* Y₂Sc₂Al₃N₇ (yttrium scandium aluminum nitride) [R3̄m, No. 166]: DFT (PBE) effective mass of electrons 0.31 mₑ
* Zr₂P₂ClBr, atomically thin sheet, biaxially strained in plane by +2%: DFT (PBEsol) average nearest-neighbour interatomic distance 2.645 Å, thickness between the outermost atoms 7.281 Å, d_min(Br–first shell) 2.871 Å, maximum first-shell bond length around bromine 2.871 Å